Computed values

| Compound | Symmetry | Case | Theory | Result |
|---|---|---|---|---|
| Hf3Os2Au2 | I4/mmm | - | DFT (r2SCAN) | density 17.70 g/cm³; energy above competing phases 62 meV/atom; cohesive energy 6.66 eV/atom; states at Fermi level 0.27 per eV per atom |
| monoclinic ThPaSe4 | P2/m, no. 10 | without spin polarization | r²SCAN+D4 | density 6.66 g/cm³; states at Fermi level 1.508 per eV per atom |
| orthorhombic tungsten trisulfide (WS3) | Amm2, no. 38 | - | r²SCAN+rVV10 | density 4.07 g/cm³; energy above competing phases 434 meV/atom; cohesive energy 4.66 eV/atom |
| trigonal Cd16Te | P3, no. 143 | without spin polarization | r²SCAN+rVV10 | density 7.90 g/cm³; cohesive energy 1.40 eV/atom; states at Fermi level 0.227 per eV per atom |
| monoclinic NaAg2AlF6 | P21/c, no. 14 | - | r²SCAN+rVV10 | density 5.20 g/cm³; energy above competing phases -8 meV/atom; cohesive energy 4.33 eV/atom |
| cubic Co12Ni17 | I-43m, no. 217 | - | DFT (r2SCAN) | density 9.04 g/cm³; energy above competing phases 82 meV/atom; cohesive energy 4.62 eV/atom; states at Fermi level 0.79 per eV per atom |
| rhombohedral In2Zr8N9 | R-3m, no. 166 | - | DFT (r2SCAN) | density 6.95 g/cm³; energy above competing phases 40 meV/atom; cohesive energy 6.57 eV/atom; states at Fermi level 0.28 per eV per atom |
| Mn2Fe2BSb2 | I4/m | - | DFT (r2SCAN) | density 7.66 g/cm³; energy above competing phases 146 meV/atom; cohesive energy 3.96 eV/atom; states at Fermi level 0.49 per eV per atom |
| orthorhombic Sr2RuO5 | Pnma, no. 62 | - | DFT (r2SCAN) | density 5.57 g/cm³; energy above competing phases 14 meV/atom; cohesive energy 5.17 eV/atom |
| cubic La6UN8 | Fm-3m, no. 225 | - | DFT (r2SCAN) | density 6.90 g/cm³; energy above competing phases 74 meV/atom |
| tetragonal Zn2SnS4 | I-4, no. 82 | - | DFT (r2SCAN) | density 4.00 g/cm³; energy above competing phases 45 meV/atom; cohesive energy 3.30 eV/atom |
| orthorhombic MgB2C2 | Pbcn, no. 60 | - | DFT (r2SCAN) | density 2.46 g/cm³; energy above competing phases 23 meV/atom; cohesive energy 6.06 eV/atom |